Computed values

| crystal | symmetry | case | theory | remark | result | experiment |
|---|---|---|---|---|---|---|
| AlB3N2As2 | R3m | - | DFT-LDA | - | density of states within about 0.2 eV of the Fermi level 0.068 states/eV per atom | - |
| MoRe₂O₉ | P4/mmm | biaxial ε∥ = +2.4%, (001) plane | GGA-PBE | - | volume 14.3 Å³/atom | - |
| SnGe₃ | R3m | - | DFT-LDA | - | volume 24.6 Å³/atom | - |
| K2MgC2O6 | R-3m | - | MACE-MPA-0 (machine-learned potential) | - | formation energy -2.07 eV/atom | - |
| PtSSe | - | sheet, +4.8% biaxial strain in its plane | HSE06@PBE | - | calculated smallest direct gap 1.824 eV | - |
| SnZn₂GeO₆ | R3 | +2.25% biaxial strain parallel to (0001), zero out-of-plane strain | r2SCAN meta-GGA | - | mean electron effective mass 0.22 m_e | - |
| NbTaO₅ | Pm | +2% [001] uniaxial strain | optB88-vdW | doubtful | mean electron effective mass 0.83 m_e | - |
| wurtzite beryllia | - | +2.4% biaxial strain parallel to (101̄0), zero out-of-plane strain | MACE-MPA-0 (machine-learned potential) | without LO-TO splitting | highest zone-center phonon frequency 834 cm-1 | unstrained BeO (bromellite, P63mc): highest zone-centre phonon 1097 cm⁻¹ (Raman) |